Calculated properties

Ca2FeOsO6 in Cmc2_1, no. 36
functional: r²SCAN+U
magnetization M: 0.00 Bohr magnetons per atom

Zn2VN3 in Cmc2_1, no. 36
functional: r2SCAN
magnetization M: 0.00 Bohr magnetons per atom

La2LuYTi4O10S4 in Amm2, no. 38
functional: r2SCAN
magnetization M: 0.00 Bohr magnetons per atom

Ca4PbTe5 in R-3m, no. 166
functional: r²SCAN+rVV10
magnetization M: 0.00 Bohr magnetons per atom

SiOS in P4_1, no. 76
functional: r2SCAN
magnetization M: 0.00 Bohr magnetons per atom

Zr3C2Bi in P6_3/mmc, no. 194
functional: r2SCAN
magnetization M: 0.00 Bohr magnetons per atom

MgZr2SnSe6 in R3, no. 146
functional: r²SCAN+rVV10
magnetization M: 0.00 Bohr magnetons per atom

BeGaBSe4 in I-4, no. 82
functional: r²SCAN+rVV10
magnetization M: 0.00 Bohr magnetons per atom

Tl2Si2O5 in R32
functional: r2SCAN
magnetization M: 0.00 Bohr magnetons per atom

Ge2TeSe in R3m, no. 160
functional: r²SCANh
magnetization M: 0.00 Bohr magnetons per atom

CaPrMgFeO6 in P2_1, no. 4
functional: r2SCAN
remark: 4f moments left out
magnetization M: 0.00 Bohr magnetons per atom

Tl2CuCdScTe4 in R3m, no. 160
functional: r2SCAN
magnetization M: 0.00 Bohr magnetons per atom